DFT results

TASK gives In_Hf near the a-HfO2/a-InGaZn4O7 interface (site in the amorphous HfO2 film, 0.7 Å off interface 1, CN = 5 (O)) (remark: one site in one model; a metastable level in HSE06; involves a charge at which the stack's own anions bond to each other; the same calculation in HSE06 missed its lab check) a transition level above valence band of amorphous InGaZn4O7 (+1/0) of 0.49 eV.
DFT-HSE06 predicts that C_O + H near the interface of amorphous Al2O3 on amorphous InGaZn4O7 (z = 0.3 Å into amorphous Al2O3, with z = 0 at interface 1) (remark: one site in one model; a metastable level; includes a wider rearrangement of the stack; this method missed its lab check) has a transition level above valence band of amorphous InGaZn4O7 (+4/+3) of 0.93 eV.